At the revTPSS level, ordered AgInTe₁.₅S₀.₅ in C2 (remark: doubtful: it includes the strain energy of another functional's geometry) shows an energy of mixing from AgInTe2 and AgInS2 in the I-42d structure of 12.62 meV/atom.